Computed values

DFT (r2SCAN) predicts that an Li atom dissolved interstitially in amorphous Zr₂Al₂O₇ (q = +1, ensemble mean over amorphous models, lowest-energy site in each) (remark: this method missed its lab check; a learned potential made the glass) has a distance from Li to its nearest neighbor of 1.89 Å. DFT (r2SCAN) predicts that a single Li interstitial in a-C:H with 36% H content (q = 0, ensemble mean over amorphous models, lowest-energy site in each) (remark: this method missed its lab check; the glass is a bond-switching model; charge or spin leaves the guest in some cells) has a distance from Li to its nearest neighbor of 2.06 Å. DFT (r2SCAN) predicts that an Li atom dissolved interstitially in amorphous LaAlO₃ (q = +1, ensemble mean over amorphous models, lowest-energy site in each) (remark: this method missed its lab check; a learned potential made the glass) has a distance from Li to its nearest neighbor of 1.84 Å. DFT (r2SCAN) predicts that 90° Shockley partial dislocation with an Li interstitial in cubic germanium (Ge) [Fd3̄m] (Burgers vector 1/6⟨112⟩, line along ⟨110⟩, glide plane (111), core structure: glide set, with the double-period reconstruction, one defect per 16.1 Å of line) has a d_min(Li–X) in bulk, X = any neighboring atom, charge state +1 of 2.54 Å and a Lowdin charge of Li, bulk defect in charge state +1 of 0.75 e. DFT (r2SCAN) predicts that one additional Li atom in an sp²-bonded amorphous BN network (q = +1, ensemble mean over amorphous models, lowest-energy site in each) (remark: this method missed its lab check; the glass is a bond-switching model) has a distance from Li to its nearest neighbor of 2.00 Å. DFT (r2SCAN) predicts that an Li atom dissolved interstitially in amorphous TiO₂ (q = +1, ensemble mean over amorphous models, lowest-energy site in each) (remark: this method missed its lab check; a learned potential made the glass) has a distance from Li to its nearest neighbor of 2.00 Å.